DFT results

crystal	case	method	Sc-Cl distance (bond that the reaction breaks) [Å]	Sc-Cl Mayer bond order (bond that the reaction breaks)	H-O distance (bond that the reaction breaks) [Å]	H-O Mayer bond order (bond that the reaction breaks)	Sc-O distance (bond that the reaction forms) [Å]	Sc-O Mayer bond order (bond that the reaction forms)
encounter complex of ScCl3 and CH3C(O)OH in the gas-phase protolysis yielding Sc(CH3C(O)O)Cl2 and HCl	singlet spin state	ωB97X-D3(BJ)	2.36	0.83	1.00	0.86	2.09	0.39